compound; case; method; remark; result
a Si vacancy near the interface of Al2O3 on 4H-SiC(0001); 5.9 Å into the 4H-SiC from interface 1, the Si face, (0001), of 4H-SiC against Al2O3, at a site bonded to 4 C; HSE06; "one site in one model; the defect moves or rebonds away from this site; this method missed its lab check"; isotropic C-13 hyperfine coupling of the atom with the most spin (charge state +1) 119.4 MHz
carbon substituting for oxygen together with added hydrogen near the amorphous SiO₂/amorphous InGaZnO₄ interface; 1.7 Å into the a-InGaZnO₄ from interface 1; HSE06; "one site in one model; this method missed its lab check"; isotropic C-13 hyperfine coupling of the atom with the most spin (charge state +2) 71.0 MHz